Within ωB97M-V//ωB97X-D3(BJ), the dissociation of gas-phase BBrI⁺ into BI⁺ and Br (remark: not checked against measurements) is found to have a ΔE_diss(0 K) of 5.23 eV. Within ωB97M-V//ωB97X-D3(BJ), the gas-phase dissociation Zr(CH2SiMe3)Cl3⁺ (rearranged) → Zr(CH2SiMe3)Cl2 + Cl⁺ (remark: not checked against measurements) is found to have a ΔE_diss(0 K) of 9.18 eV. Within ωB97M-V//ωB97X-D3(BJ), the gas-phase dissociation MoOCl(OtBu)⁻ → MoOCl⁻ + OtBu (remark: not checked against measurements; a ground state's spin is unsure) is found to have a ΔE_diss(0 K) of 4.31 eV. Within ωB97M-V//ωB97X-D3(BJ), the gas-phase dissociation SiCl(NHMe)⁻ → Si(NHMe)⁻ + Cl (remark: not checked against measurements; a ground state's spin is unsure) is found to have a ΔE_diss(0 K) of 4.73 eV. Within ωB97M-V//ωB97X-D3(BJ), the gas-phase dissociation SiClBrI⁺ → SiClI + Br⁺ (remark: not checked against measurements) is found to have a ΔE_diss(0 K) of 6.28 eV. Within ωB97M-V//ωB97X-D3(BJ), the gas-phase dissociation RhO(OH)⁻ → Rh(OH) + O⁻ (remark: not checked against measurements; unsure, as CCSD(T) disagrees) is found to have a ΔE_diss(0 K) of 4.73 eV. the dissociation of AsHI⁻ into AsH⁻ and I in the gas phase was studied in ωB97M-V//ωB97X-D3(BJ) (remark: not checked against measurements), where its ΔE_diss(0 K) equals 2.66 eV. Within ωB97M-V//ωB97X-D3(BJ), the reaction Si2H5⁺(g) → SiH3SiH(g) + H⁺(g) (remark: not checked against measurements) is found to have a ΔE_diss(0 K) of 8.86 eV.